MS2 predicts that ZrTiSi<sub>4</sub> (zirconium titanium silicide) [Amm2] has a DOS within ~0.2 eV of E<sub>F</sub> of 0.213 states/eV per atom.
PBE gives TaVSe<sub>5</sub> (tantalum vanadium selenide) [I4mm] a calculated density of 3.923 g/cm3, a mean nearest-neighbor separation of 2.378 Å, a unit-cell parameter a of 6.669 Å, a c of 11.93 Å and a mean distance between the selenium site and the 2 closest atoms of 2.423 Å.